First-principles data

HSE06-D3(BJ)//r2SCAN+rVV10 gives the etch step (*Si)(*SiH)SiI2 + I(g) → (*SiH)SiI3 + *Si• (I• breaking the Si-Si back bond; once the site has reacted with 1 HI) on mono-H-terminated Si(110), one H per top-layer Si (surface area of 1.25 nm² per cell) (remark: not checked against measurements; without the halogen atom's spin-orbit coupling) an E_ads of the reactant prior to reaction (more negative = stronger binding) of -0.62 eV and a ΔE_rxn (separated reactants → product) of -2.26 eV.
RPBE//r2SCAN+rVV10 predicts that the reaction O-AlEt2* + O3 → O-AlEt(CH2CH2-OOOH)* (oxidant's insertion; following O-H* + AlEt3 → O-AlEt2* + C2H6; the grafted Al is bonded to one O and one OH of the surface) on α-cristobalite SiO2(101) surface with a single-silanol density of 4.9 nm⁻² (A = 1.63 nm² per surface cell) (remark: not checked against measurements; a structure isn't fully relaxed; an electron probably moves on adsorption; its electronic state is in doubt; the surface has already gained unpaired spins) has an adsorption energy before reaction, E(adsorbed) − E(separated) of -0.83 eV.
HSE06-D3(BJ)//r2SCAN+rVV10 with a ωB97M-V cluster correction predicts that the etch step (*Ge)2(*GeH)Ge(OH) + HF(g) → (*Ge)2GeF(OH) + *GeH2 (HF breaking the Ge-Ge dimer bond) on H-terminated Ge(100)-(2×1) (one H per dimer atom) (simulation cell of 1.28 nm²) (remark: not checked against measurements) has an E_ads = E(surface + reactant) − E(surface) − E(reactant) of -0.60 eV and a ΔE (separated reactants → product) of -0.66 eV.
HSE06-D3(BJ)//r2SCAN+rVV10 with a CCSD(T) cluster correction predicts that the etch step (*N)SiCl3 + Cl2(g) → *NCl + SiCl4(g) (Cl2 breaking the last Si-N back bond; once the site has reacted with 2 HCl) on Cl/NH-terminated β-Si3N4(0001) (6.0 Cl/nm², 6.0 NH/nm²) (simulation cell of 1.50 nm²) (remark: not checked against measurements; includes the strain of a crowded layer) has an E_ads = E(surface + reactant) − E(surface) − E(reactant) of -0.23 eV, an overall reaction energy (isolated reactants to isolated products) of -0.63 eV, a ΔE_rxn from isolated reactants to adsorbed products (before desorption) of -1.05 eV and a desorption energy of the gas-phase product of 0.42 eV.
RPBE//r2SCAN+rVV10 predicts that the ligand transfer F* + Htfac → tfac* + HF (tfac = trifluoroacetylacetonate), which hands tfac to a top Hf atom (originally bonded to 5 F and 3 O) on fluorinated monoclinic HfO2(-111), with 18.3 F per nm² (1.31 nm² cell) (remark: not checked against measurements; the starting site has a lower form; the surface is metastable, as it has a lower form) has an E_ads of the reactant prior to reaction (more negative = stronger binding) of 0.53 eV, an overall reaction energy, separated reactants to separated products of 0.97 eV and an energy of reaction from the isolated reactants to the adsorbed products, without desorption of 2.36 eV.
rev-vdW-DF2//r2SCAN+rVV10 gives the ligand transfer F* + SiHCl(CH3)2 → H* + SiFCl(CH3)2, which hands H to a top Al atom (originally bonded to 2 O and 2 F) on α-Al2O3(0001) slab with a fluorinated surface holding 10.2 F per nm² (surface area of 1.37 nm² per cell) (remark: not checked against measurements; the starting site has a lower form) an E_ads of the reactant prior to reaction (more negative = stronger binding) of -0.38 eV, an overall reaction energy, separated reactants to separated products of 0.22 eV, an energy of reaction from the isolated reactants to the adsorbed products, without desorption of -0.18 eV and an E_des of the gaseous product of 0.40 eV.
HSE06-D3(BJ)//r2SCAN+rVV10 gives the ligand transfer F* + SiHCl(CH3)2 → H* + SiFCl(CH3)2, which hands H to a top Al atom (originally bonded to 6 F) on (01-12) surface of α-AlF3 at its hexacoordinate site (surface area of 1.92 nm² per cell) (remark: not checked against measurements) an E_ads of the reactant prior to reaction (more negative = stronger binding) of -1.04 eV, an overall reaction energy, separated reactants to separated products of 0.49 eV, an energy of reaction from the isolated reactants to the adsorbed products, without desorption of -0.90 eV and an E_des of the gaseous product of 1.39 eV.
r2SCAN+rVV10 gives the etch step Br2(g) → Br (on 1 C and 1 Si) + Br (on 1 Si) (Br2 breaking its Br-Br bond) on bare 4H polytype SiC(11-20) (surface area of 1.07 nm² per cell) (remark: not checked against measurements) an E_ads of the reactant prior to reaction (more negative = stronger binding) of -1.41 eV, a ΔE_rxn (separated reactants → product) of -2.17 eV and a ΔE_rxn for the same dissociation from isolated reactants to the lowest-energy product located (not necessarily the bonding shown in the equation) of -3.24 eV.
HSE06-D3(BJ)//r2SCAN+rVV10 gives the etch step Cl2(g) → Cl (held as an anion, near the surface but with no covalent bond to it) + Cl (on the site's neighbour Ge and the site's own Si), with the surface's Ge-Si (the named bond) parted (the first reaction of Cl2 near the Si-Ge dimer bond of (*Ge)2(*GeCl)SiCl) on Si0.5Ge0.5(100)-(2×1), with one Cl on each dimer atom (near the site: one Ge that starts bonded to Cl at 2.16, Si at 2.40, Si at 2.41 and Si at 2.46 Å, 1.22 nm² cell) (remark: not checked against measurements; one random arrangement of the alloy) an E_ads = E(surface + reactant) − E(surface) − E(reactant) of -0.21 eV and a ΔE (separated reactants → product) of 0.01 eV.